DFT results

When the etch step (*O)SiF3 + CH3F(g) → *OCH3 + SiF4(g) (CH3F breaking the last Si-O back bond; once the site has reacted with 2 HF) on SiO2 (amorphous, OH surface density 4.1/nm²) (reacting Si initially has nearest neighbors F at 1.56, 1.57 and 1.57 Å and O at 1.60 Å and loses its bond to the one at 1.60 Å, 1.45 nm² cell) is calculated with rev-vdW-DF2//r2SCAN+rVV10 (remark: not checked against measurements; a better way to the gas may need less; one patch of a glass that a learned potential made; one site of one small amorphous model; the surface is metastable, as it has a lower form), the desorption energy of the gaseous product is 0.24 eV.